First-principles data

At the PET-MAD-S 1.6 (machine-learned potential) level, Zn3BeTeS3 [R3m, No. 160] shows a polycrystalline shear modulus in the Voigt-Reuss-Hill approximation of 36.13 GPa, a modulus of elasticity (Hill average) of 92.43 GPa, a highest zone-center phonon frequency of the computed cell of 493.4 cm-1, a mixing energy relative to BeZn3Te4 and BeZn3S4 in the P-43m structure of 63.20 meV/atom, a VRH Poisson's ratio of 0.279 and a vL (polycrystal) of 5.176 km s⁻¹.